Simulation summary

reaction Ru(chd)* → Ru(cyclo[CH2CHCHCHCHCH])* + H* on Ru(10-11), chd: 1,3-cyclohexadiene by harmonic transition-state theory on rev-vdW-DF2 (remark: this method missed its lab check on barriers; the barrier may be too low, as DFT didn't follow the whole path) -> log₁₀ of the forward rate constant k_f (s⁻¹) at 200 °C 8.3, log₁₀ of the forward rate constant k_f (s⁻¹) at 300 °C 9.2, log₁₀ of the forward rate constant k_f (s⁻¹) at 400 °C 9.9, 300 °C reverse rate constant per site at unit coverages, log10(k/s⁻¹) 2.4
splitting of NH2NH* into co-products NH2* and NH* on the (321) face of molybdenum by harmonic transition-state theory on r²SCAN+rVV10//rev-vdW-DF2 (remark: the same calculation in rev-vdW-DF2 missed its lab check on barriers) -> log₁₀ of the forward rate constant k_f (s⁻¹) at 200 °C 8.3, log₁₀ of the forward rate constant k_f (s⁻¹) at 300 °C 9.3, log₁₀ of the forward rate constant k_f (s⁻¹) at 400 °C 9.9, 300 °C reverse rate constant per site at unit coverages, log10(k/s⁻¹) -18.0